Computed values

diamond cubic Si [Fd-3m], interstitial F next to interstitial F, in its lowest form at each charge
functional: DD-r²SCAN
lowest eigenvalue of the elastic dipole tensor in charge state 0 (positive for lattice expansion): 1.0 eV
median of the three elastic dipole tensor eigenvalues for the defect with charge 0 (positive when the crystal tends to expand): 1.6 eV
highest principal component of the elastic dipole tensor, P_max (charge state 0, positive for expansion of the host): 24.3 eV

isolated neutral Sc–I atom pair, lowest electronic state found
functional: scalar-relativistic r²SCAN
energy difference ΔE between the second-lowest and lowest electronic configurations found at a separation of 2.2 Å: 0.14 eV
energy difference ΔE between the second-lowest and lowest electronic configurations found at a separation of 2.4 Å: 0.36 eV

gas-phase reaction WO2F2 + NH3 → WO2F(NH2) + HF
functional: PBE0-D3(BJ)
remark: not checked against measurements
ΔH(298 K) of reaction: 28.0 kJ mol⁻¹
ΔS(298 K, 1 bar) for the reaction: -3 J/(mol K)

gas-phase reaction Ir(cod)Cp → Ir(cyclo[CH2CH2CHCHCH2CHCHCH])Cp + H, cod: 1,5-cyclooctadiene
functional: a collision-limit estimate on r²SCAN-D4//PBE0-D3(BJ) with Lindemann falloff
remark: not checked against measurements
log10 of an upper bound on the rate constant in s⁻¹ at 300 °C, in 100 Pa of N₂: -15.3

amorphous In-Ga-Zn oxide (In:Ga:Zn = 5:1:3), Zn atom (bonded to 5 O; 3.06 Å from the defect) at interstitial H (charge -1; as H on metal; nearest metals In at 1.9 Å, In at 2.1 Å, Ga at 2.2 Å, Zn at 3.0 Å and Zn at 3.1 Å)
functional: r²SCAN
remark: not checked against measurements; a learned potential made the glass; usually not the lowest form at this charge; without the cell's charged background, about 0.2 eV higher per unit of positive charge; with the core hole its sign may differ
initial-state contribution to the Zn 1s binding energy shift from the average over Zn atoms in the defect-free film: 0.02 eV
initial-state Zn 1s core-level shift (CLS) from the same atom's binding energy in the pristine structure: 0.21 eV

O–H bond scission in adsorbed OH on Ir(111) with an O precoverage of 9.7 × 10^14 cm⁻², 1.03 nm² cell
functional: RPBE//rev-vdW-DF2
remark: the layer rearranges into a higher form than its reference, and a lower one may exist; the barrier may be too high, as the path starts above the reactants' lowest state; the search may have missed a lower arrangement of the layer
forward activation barrier from the adsorbed reactant: 1.85 eV
activation energy of the reverse reaction from the separately adsorbed products: 0.74 eV

isolated neutral Ar–Br atom pair, lowest electronic state found, head-on collision, by centre-of-mass energy
functional: scalar-relativistic LDA
remark: not checked against measurements
classical turning point at 1 eV: 2.183 Å
classical turning point at 3 eV: 1.956 Å
classical turning point at 10 eV: 1.651 Å
classical turning point at 30 eV: 1.344 Å
classical turning point at 100 eV: 1.047 Å
classical turning point at 300 eV: 0.776 Å

ZrO₂:Sr (Pca2₁, 3.12% cation-site substitution, 1.56% of O sites vacant for charge balance), (001) film at 0% biaxial strain, one quasi-random Zr31SrO63 cell, uniform polarization reversal through the tetragonal structure
functional: PBEsol
remark: the same calculation in r2SCAN+rVV10 missed its lab check; real films switch at far lower fields
intrinsic coercive field from the maximum slope of the switching path, forward: 8.2 MV/cm
homogeneous-switching coercive field from the path's steepest slope, backward: 4.7 MV/cm